Q: What does RPBE//rev-vdW-DF2 give for SiF4 surface species on a NbSi2(10-12) slab with silicon termination (remark: the same calculation in rev-vdW-DF2 missed its lab check)?
A: The energy of adsorption (negative = exothermic) is 0.08 eV and the reaction energy to form it from the gases HF, SiH4 and H2 is -4.55 eV.

Task: estimate the r²SCAN + T-matrix and Boltzmann transport result for Er incorporated on the Si sublattice in 3C-SiC [No. 216] (charge state -1, free-carrier scattering neglected, defect concentration 1 × 10²⁰ cm⁻³) (remark: this method missed its lab check on dopants that give free carriers; the defect's scattering is probably a little low).
Answer: decrease in the lattice contribution to the thermal conductivity at 300 K 67 % and thermal resistivity increment ΔW (300 K) 4.0 m K/kW